When the initial uptake of bis(ethylcyclopentadienyl)ruthenium after the inhibitor pyrrole (100 Pa; a full layer wherever it stays) on bare TiN(100) versus methylated amorphous SiO2 (a model of SiOCH), with 2.8 Si-CH3 and 1.4 OH per nm² (P$_{prec}$ = 10 Pa) is calculated with transition-state theory on rev-vdW-DF2//r2SCAN+rVV10 (no better than guessing on published processes) (remark: this method missed its lab check on sticking probabilities; first steps on ideal surfaces, not a film's selectivity; one patch of a glass that a learned potential made; the limits are for a further step that takes 1 s or no time; the slab may have a lower form; this approach missed its lab check on selectivity; uptake on SiOCH may be too high; uptake on TiN(100) is rough), the lower limit of log10 of the uptake rate on TiN(100) over that on SiOCH (150 °C) is -19.2, the lower limit of log10 of the uptake rate on TiN(100) over that on SiOCH (250 °C) is -16.6, the lower limit of log10 of the uptake rate on TiN(100) over that on SiOCH (350 °C) is -16.7, the upper limit of log10 of the uptake rate on TiN(100) over that on SiOCH (150 °C) is -9.0, the upper limit of log10 of the uptake rate on TiN(100) over that on SiOCH (250 °C) is -8.2 and the upper limit of log10 of the uptake rate on TiN(100) over that on SiOCH (350 °C) is -7.5.